Simulation summary

| crystal | case | functional | d_min(In_ads···F_surf), nonbonded [angstrom] | largest Δd(In-C) on adsorption [angstrom] |
|---|---|---|---|---|
| InMe3 adsorbed on α-cristobalite SiO2(101) with 4.9 F per nm² | coverage 0.61 per nm², intact | r2SCAN+rVV10 | 2.70 | 0.012 |